am-SiO2 with a surface concentration of 4.1 Si-CH3 moieties per nm², C atom (in a molecule with no bond to the surface; bonded to N and 2 C; C-N 1.38 Å, C-C 1.40 to 1.41 Å) of intact adsorbed benzotriazole, surface coverage 0.69 nm⁻² | HSE06 ΔSCF on r²SCAN+rVV10 geometries (remark: its lab check passed, but had no case like this; one small patch, and a learned potential made the glass) | C 1s core ionization energy (relative to the vacuum level of the surface with no adsorbate, calibrated using one experimental peak): 290.02 eV
pristine Mo(110), C atom (bonded to H and 2 C, and to 3 Mo of the surface) of intact adsorbed HfCp2Me2, surface coverage 0.89 nm⁻² | r²SCAN ΔSCF on r²SCAN+rVV10 geometries (remark: its lab check passed, but had no case like this; partly dissociated, with a bond stretched by over 18%; at best metastable, as a reacted form is lower) | C 1s core-electron binding energy (CEBE) from EF on a scale anchored to one measured line: 284.86 eV
clean NiSi(010) (Pnma setting, b the shortest axis), C atom (in CF2; bonded to 2 F, and to 2 Si of the surface) of reacted CF3 (split into CF2 (on Si) and F (on Si)), surface coverage 0.89 nm⁻² | RPBE ΔSCF on r²SCAN+rVV10 geometries (remark: its lab check passed, but had no case like this; the thin slab distorts; the surface is metastable, as it has a lower form; other products may be lower) | C 1s core-electron binding energy (CEBE) from EF on a scale anchored to one measured line: 286.84 eV
hydroxyl-covered monoclinic HfO2(-111) with OH densities of 2.3 nm⁻² (terminal) and 2.3 nm⁻² (bridging), C atom (bonded to 2 H, C and S) of intact adsorbed BuSH, surface coverage 0.76 nm⁻² | r²SCAN ΔSCF on r²SCAN+rVV10 geometries (remark: its lab check passed, but had no case like this) | C 1s core ionization energy (relative to the vacuum level of the surface with no adsorbate, calibrated using one experimental peak): 290.51 eV
Si(100)-(2×1), with one NH2 and one H on each dimer, and every NH2 on the same side of the row, C atom (bonded to 3 H and Al; one of 2 alike) of intact adsorbed AlMe2Cl, coverage 0.85 per nm² | HSE06 ΔSCF on r²SCAN+rVV10 geometries (remark: its lab check passed, but had no case like this) | C 1s core ionization energy (relative to the vacuum level of the surface with no adsorbate, calibrated using one experimental peak): 287.63 eV
clean NiAl(110) surface, C atom (bonded to 3 H and O; one of 4 alike) of intact adsorbed Ti(OMe)4, surface coverage 1.08 nm⁻² | PBEsol ΔSCF on r²SCAN+rVV10 geometries (remark: its lab check passed, but had no case like this) | C 1s core-electron binding energy (CEBE) from EF on a scale anchored to one measured line: 286.28 eV
bare Ir(111), C atom (in C4CrO4; bonded to O and Cr, and to Ir of the surface) of reacted Cr(CO)6 (split into C4CrO4 (on Ir) and 2 × CO (on Ir)), coverage 0.98 per nm² | r²SCAN ΔSCF on r²SCAN+rVV10 geometries (remark: its lab check passed, but had no case like this; other products may be lower) | C 1s core-electron binding energy (CEBE) from EF on a scale anchored to one measured line: 285.31 eV
(111)-oriented CoSi2 with a bare surface ending in the atomic planes Si, Co, Si, C atom (in C3H5O; bonded to 3 H and C) of reacted EtCOOH (split into C3H5O (on Co and Si) and OH (on Si)), surface coverage 0.91 nm⁻² | RPBE ΔSCF on r²SCAN+rVV10 geometries (remark: its lab check passed, but had no case like this; other products may be lower) | C 1s core-electron binding energy (CEBE) from EF on a scale anchored to one measured line: 284.47 eV
non-crystalline InGaZnO4 carrying 6.9 OH per nm² of surface, C atom (bonded to H, 2 C and Hf; one of 5 alike) of intact adsorbed HfCp(NMe2)3, surface coverage 0.86 nm⁻² | PBEsol ΔSCF on r²SCAN+rVV10 geometries (remark: its lab check passed, but had no case like this; one small patch, and a learned potential made the glass; the surface is metastable, as it has a lower form) | C 1s core ionization energy (relative to the vacuum level of the surface with no adsorbate, calibrated using one experimental peak): 289.50 eV
bare m-ZrO2(-111) surface, C atom (bonded to 3 C and Ru; one of 2 alike) of intact adsorbed Ru(EtCp)2, surface coverage 0.75 nm⁻² | r²SCAN ΔSCF on r²SCAN+rVV10 geometries (remark: its lab check passed, but had no case like this) | C 1s core ionization energy (relative to the vacuum level of the surface with no adsorbate, calibrated using one experimental peak): 290.11 eV
pristine Ru(0001), C atom (in C2H5; bonded to 2 H and C, and to 2 Ru of the surface) of reacted GaEt3 (split into C2H5Ga (on Ru) and 2 × C2H5 (on Ru)), surface coverage 0.99 nm⁻² | PBEsol ΔSCF on r²SCAN+rVV10 geometries (remark: its lab check passed, but had no case like this; other products may be lower) | C 1s core-electron binding energy (CEBE) from EF on a scale anchored to one measured line: 284.19 eV
β-Si3N4(0001) slab terminated by 6.0 NH2 and 6.0 NH per square nanometer of surface, C atom (in C4H10Ga; bonded to 3 H and C; one of 2 alike) of the adsorbed product of the step N-H* + GaEt3 → N-GaEt2* + C2H6, surface coverage 0.67 nm⁻² | r²SCAN ΔSCF on r²SCAN+rVV10 geometries (remark: its lab check passed, but had no case like this; the product may have lower forms) | C 1s core ionization energy (relative to the vacuum level of the surface with no adsorbate, calibrated using one experimental peak): 288.65 eV
clean RuAl(110) surface, C atom (bonded to 2 O, and to Ru of the surface) of intact adsorbed CO2, surface coverage 1.00 nm⁻² | RPBE ΔSCF on r²SCAN+rVV10 geometries (remark: its lab check passed, but had no case like this) | C 1s core-electron binding energy (CEBE) from EF on a scale anchored to one measured line: 286.85 eV
gaseous 1,4-di-tert-butyl-1,4-diazabutadiene (tBu-dad), C atom (bonded to 3 H and C; one of 6 alike), isolated gas-phase molecule | r²SCAN ΔSCF on r²SCAN+rVV10 geometries | C 1s binding energy (referenced to the vacuum level, calibrated to one measured line): 290.19 eV | C 1s core-level shift with respect to C bound to 4 H atoms in gaseous CH4: -0.65 eV | initial-state C 1s chemical shift referenced to C bonded to 4 H atoms in the free CH4 molecule: 0.26 eV | final-state contribution to the C 1s core-level shift relative to C bonded to 4 H in gas-phase CH4: -0.91 eV
non-crystalline Al2O3 carrying 7.2 OH per nm² of surface, C atom (bonded to 3 H and C) of intact adsorbed BuOH, surface coverage 0.90 nm⁻² | r²SCAN ΔSCF on r²SCAN+rVV10 geometries (remark: one small patch, and a learned potential made the glass; the surface is metastable, as it has a lower form) | C 1s core ionization energy (relative to the vacuum level of the surface with no adsorbate, calibrated using one experimental peak): 290.10 eV
bare Rh(111), C atom (in C2H6Si; bonded to 3 H and Si; one of 2 alike) of reacted SiMe3Cl (split into C2H6Si (on Rh), CH3 (on Rh) and Cl (on Rh)), coverage 1.01 per nm² | PBEsol ΔSCF on r²SCAN+rVV10 geometries (remark: its lab check passed, but had no case like this; other products may be lower) | C 1s core-electron binding energy (CEBE) from EF on a scale anchored to one measured line: 283.52 eV
Ge(100)-(2×1), with one OH and one H on each dimer, and every OH on the same side of the row, C atom (in C9H24HfN3; bonded to 3 H and C; one of 3 alike) of the adsorbed product of the step O-H* + Hf(NEtMe)4 → O-Hf(NEtMe)3* + HNEtMe, coverage 0.78 per nm² | PBEsol ΔSCF on r²SCAN+rVV10 geometries (remark: its lab check passed, but had no case like this; the product may have lower forms) | C 1s core ionization energy (relative to the vacuum level of the surface with no adsorbate, calibrated using one experimental peak): 289.63 eV